Crystal	Space group	Case	Method	Result
(001) monoclinic Na2CO3 surface	-	terminated by half a layer of Na, with O beneath	r2SCAN	outer atoms move out from slab middle (Na) -0.03 Å
(100) LaMgRh surface	No. 62	terminated by half a layer of Mg, with half a layer of Mg and La beneath	r2SCAN	outer atoms move out from slab middle (Mg) -0.22 Å